{"compound": "CuF2Sr2Te2", "space_group": "P-4m2, No. 115", "method": "DFT-r2SCAN", "ωp [eV]": 2.23, "root-mean-square Fermi velocity [×10⁵ m/s]": 3.62, "product of resistivity and mean free path [×10⁻¹⁶ Ω m²]": 37.6, "smallest principal plasma frequency [eV]": 0.23, "Drude plasma energy (maximum over directions) [eV]": 2.73, "ρ × λ (best axis) [×10⁻¹⁶ Ω m²]": 25.3}